DFT results

Q: What does r2SCAN shifted to the HSE06 gap give for RbLiMoO4 (rubidium lithium molybdenum oxide) [Cc]?
A: The refractive index n (λ → ∞) is 1.71, the optical permittivity ε_opt is 2.94, the index of refraction at 589 nm is 1.74, the long-wavelength refractive-index anisotropy is 0.003, the refractive-index anisotropy at 589 nm is 0.003 and the ν_d is 34.

Q: What does r2SCAN give for Sc3Ag4Ge2Si2 [Immm]?
A: The ε′(633 nm) is 9.5 and the imaginary dielectric function ε_2(633 nm) is 23.

Q: What does r2SCAN+rVV10 give for Ba2SeCl2 [P-3m1]?
A: The m_e* is 0.66 m0.

Task: estimate the r2SCAN result for the Mg-Ni-Sn compound MgNiSn [Pnma].
Answer: ε_2^inter(3 eV) 14 and ε_2^inter(5 eV) 7.3

Task: estimate the r2SCAN result for ScPtGe (scandium platinum germanide) [Pnma].
Answer: colour parameter L* 71, a* (CIELAB colour) 2, CIE 1976 b* coordinate -1 and C* 2

Q: What does r2SCAN give for the Cu-Au compound Cu5Au [Cm]?
A: The ρλ product along the least favorable axis is 9.09 ×10⁻¹⁶ Ω m².

Task: estimate the r2SCAN+rVV10 result for H2S [I41/acd].
Answer: E_hull 41 meV per atom, cohesive energy of the solid 2.72 eV per atom and ρ 1.20 g cm⁻³
In experiments on H2S (phase not stated), the density is 1.217 g/cm³ (78 K).

Q: What does r2SCAN+U shifted to the HSE06 gap give for FrMo3O8 [P-3m1]?
A: The refractive index n (λ → ∞) is 2.03, the optical permittivity ε_opt is 4.13, the index of refraction at 589 nm is 2.24, the long-wavelength refractive-index anisotropy is 0.045, the refractive-index anisotropy at 589 nm is 0.157 and the E_onset (direct absorption, α = 1/μm) is 2.41 eV.